Simulation summary

Within HISS, Ni2AgCuIn8 [P422] is found to have a density of states within about 0.4 eV of the Fermi level of 0.347 states/eV per atom. Within DFT-PBEsol, CuTi<sub>5</sub>Sb<sub>2</sub> [C2/c] is found to have a density of states within about 0.4 eV of the Fermi level of 1.172 states/eV per atom. Within optPBE-vdW, Cl at the S position in BiRhS<sub>2</sub> [R-3m] (1 in every 14 substituted) is found to have a density of states within about 0.4 eV of the Fermi level of 0.257 states/eV per atom. A neutral Re-on-Sc antisite (next to 12 Re, 1 Sc and 3 U) in Sc3URe8 [P3m1] (36-atom cell) was studied in EV93, where its density of states within about 0.4 eV of the Fermi level equals 1.019 states/eV per atom, its spin polarisation near the Fermi level equals 10.06 %, its net spin moment of the cell equals 4.293 μB and its largest spin moment on one atom equals 1.205 μB.